Simulation summary

rVV10 predicts that SnCdSeTe (space group Pmn21) (remark: without LO-TO splitting) has a highest-frequency Γ mode without LO–TO splitting of 117 cm⁻¹. HSE12s predicts that Ca2PdNiZn (space group Imm2) (remark: without LO-TO splitting) has a highest-frequency Γ mode without LO–TO splitting of 200 cm⁻¹. HSE06+D3(BJ) predicts that monoclinic HgNbI4 (space group C2/m, #12) (remark: without LO-TO splitting) has a highest-frequency Γ mode without LO–TO splitting of 213 cm⁻¹. PBEsol predicts that rhombohedral Hg4MgS4Se (space group R3m, #160) (remark: without LO-TO splitting) has a highest-frequency Γ mode without LO–TO splitting of 348 cm⁻¹. PBEsol predicts that orthorhombic MoW2TiSi8 (space group Cmmm, #65) (remark: without LO-TO splitting) has a highest-frequency Γ mode without LO–TO splitting of 420 cm⁻¹. PBEsol gives orthorhombic SnIn2TeO8 (space group Cmmm, #65) (at 4 GPa) (remark: without LO-TO splitting) a highest-frequency Γ mode without LO–TO splitting of 754 cm⁻¹. r2SCAN gives tetragonal Al5CoLa (space group P4/mmm, #123) (at 1.5 GPa) (remark: without LO-TO splitting) a highest-frequency Γ mode without LO–TO splitting of 390 cm⁻¹. HSE06 predicts that tetragonal AlAu2Cd (space group P4/mmm, #123) (remark: without LO-TO splitting) has a highest-frequency Γ mode without LO–TO splitting of 226 cm⁻¹.